r²SCAN run on Ag2RhMg8 in C2/m finished: states at the Fermi level per eV per atom of its element (Rh 4d) = 0.40, states at the Fermi level per eV per atom of its element (Ag 4d) = 0.021
r²SCAN run on Zn5Sr2Si in Cmcm finished: states at the Fermi level per eV per atom of its element (Sr 4d) = 0.88, states at the Fermi level per eV per atom of its element (Zn 3d) = 0.010, states at the Fermi level per eV per atom of its element (Si 3p) = 0.65